crystal  system  theory  remark  E_B(Hf 4f7/2) (adsorbate-free surface E_vac = 0, calibrated to one experimental line) [eV]
aminated m-HfO2(001) with 3.8 bridging NH2/nm² and 3.8 bridging OH/nm²  surface Hf atom (bonded to 5 O, and to O of the adsorbate; 1.4 Å below the adsorbate-free surface's top heavy atom) beside reacted CoCp(CO)2 (turned into C7H7CoNO2 (with NH2 from the slab, on Hf)), coverage 0.95 per nm²  HSE06 ΔSCF on r2SCAN+rVV10 geometries  its lab check passed, but had no case like this; the surface is metastable, as it has a lower form; its calibration, in a metal, may not carry over; other products may be lower; less sure, as electrons probably drifted into a level that the hole pulls down; less sure for a transition metal in a compound  20.78